formula  space group  case  method  result
PtCuAl4  C2/m  -  SG4  N(E) within ~0.4 eV of EF 0.341 states/eV per atom
orthorhombic Ni5CuGe2  Pbam, no. 55  substitutional Bi impurity at the Ge site, 1 out of 8  SOGGA11  N(E) within ~0.4 eV of EF 0.572 states/eV per atom
Ca6YSe8  Fm-3m  neutral H interstitial, 30-atom cell  HSE06  N(E) within ~0.4 eV of EF 0.260 states/eV per atom
cubic HfTaFe4  F-43m, no. 216  neutral Ta-site vacancy, 24 atoms per supercell  optB86b-vdW  N(E) within ~0.4 eV of EF 1.007 states/eV per atom; spin polarization ratio near the Fermi energy -7.57 %; maximum spin magnetic moment on a single atom 1.860 μB
tetragonal Y4Ru3Rh  P4/mmm, no. 123  -  HSE06  N(E) within ~0.4 eV of EF 0.464 states/eV per atom
trigonal Zr5Te6  P-3m1, no. 164  substitutional Lu impurity at the Zr site (site 1 of 4), 1 out of 15  r²SCAN  N(E) within ~0.4 eV of EF 0.594 states/eV per atom
Mg5In4Ga  P4/mmm  Cd substituting for In (site 2 of 2), 1 in 16  LDA  N(E) within ~0.4 eV of EF 0.374 states/eV per atom
tetragonal SrNi2Si2N  I4/mmm, no. 139  -  r2SCAN+rVV10  N(E) within ~0.4 eV of EF 0.339 states/eV per atom